Q: What does r²SCAN give for Pd2AgSn [P4/mmm]?
A: The density is 10.77 g/cm³, the mean distance to the nearest neighbour is 2.794 Å, the lattice constant a is 3.355 Å, the lattice constant c is 6.021 Å and the mean distance from the Pd site to its 10 nearest neighbours is 2.850 Å.

Q: What does r²SCAN give for tetragonal ordered LaP0.5Sb0.5 [P4/mmm] (remark: without LO-TO splitting)?
A: The highest zone-center phonon is 160 cm⁻¹.

Q: What does r2SCAN+rVV10 give for PbWO3 [Pm-3m]?
A: The density of states within about 0.4 eV of the Fermi level is 0.403 states/eV per atom.

Task: estimate the HSE06 result for LiGaSe2 [I-42d].
Answer: formation energy -1.05 eV per atom

Q: What does r²SCAN give for trigonal NaRhS2 [P-3m1]?
A: The lowest optical phonon at the zone centre (negative if imaginary) is 131.3 cm⁻¹, the mean electronic relative permittivity is 9.580 and the long-wavelength refractive index (mean over directions) is 3.095.

Task: estimate the PBEsol result for PbAgBi [P63mc] (on the lattice of CdAgBi) (remark: without LO-TO splitting).
Answer: highest zone-center phonon 149 cm⁻¹

Task: estimate the PBEsol result for tetragonal SrIrCoB2 [I-4m2].
Answer: elastic constant C33 140.5 GPa, elastic constant C44 43.37 GPa, Poisson's ratio (Hill average) 0.225, longitudinal speed of sound in a polycrystal 4.942 km/s, transverse speed of sound in a polycrystal 2.943 km/s and elastic Debye temperature 395.9 K

Task: estimate the PBEsol result for tetragonal Mn3Co4Ge [I4/mmm] (+1.6% equibiaxial strain in (100), other strain components zero).
Answer: lowest optical phonon at the zone centre (negative if imaginary) 161.3 cm⁻¹

Q: What does BLYP give for monoclinic K2AcSbTe4 [P2/m]?
A: The theoretical smallest direct gap is 1.265 eV.

Task: estimate the PBEsol result for cubic BaTeF6 [Fm-3m].
Answer: mean electronic relative permittivity 2.152, long-wavelength refractive index (mean over directions) 1.467 and birefringence (extraordinary less ordinary index) 0.000

Task: estimate the r²SCAN result for LiSc2NbO6 [R3] (+3% biaxial strain in the (0001) plane).
Answer: volume 12.0 Å³ per atom

Q: What does LDA give for RbHI2 [I4/mcm]?
A: The electron effective mass is 0.29 electron masses.

Q: What does WC give for rhombohedral ZnIn2PbCl6 [R3]?
A: The hole mass (harmonic mean over directions) is 2.058 m_e.

Task: estimate the PBEsol result for cubic V2MoCr [F-43m] ((001) plane strained biaxially by +1.5%).
Answer: density of states within about 0.2 eV of the Fermi level 0.888 states/eV per atom, mean Fermi velocity 4.842 10⁵ m/s, energy relative to the unstrained cell 7.532 meV/atom and mean in-plane stress, positive in tension 6.039 GPa

Q: What does PBEsol give for orthorhombic ZrPd2Au [Fmmm]?
A: The volume is 16.3 Å³ per atom.

Task: estimate the r²SCAN result for monoclinic Mg2Sn2P3As [C2] (+2.25% equibiaxial strain in (001), other strain components zero) (remark: without LO-TO splitting).
Answer: highest zone-center phonon 334 cm⁻¹